Computed values

transition-state theory on ωB97M-V//r2SCAN+rVV10 run on amorphous SiO2 surface with an OH density of 4.1 nm⁻², RuO4 adsorbed, 1.45 nm² cell (remark: not checked against measurements; one patch of a glass that a learned potential made; the slab has a lower form) finished: k_B T² d ln k_des/dT for molecular desorption at 250 °C = 0.51 eV, log10 of the molecular desorption rate constant in s⁻¹ at 150 °C = 9.1, log10 of the molecular desorption rate constant in s⁻¹ at 250 °C = 10.3, log10 of the molecular desorption rate constant in s⁻¹ at 350 °C = 11.1, log10 of the molecular desorption rate constant in s⁻¹ at 450 °C = 11.6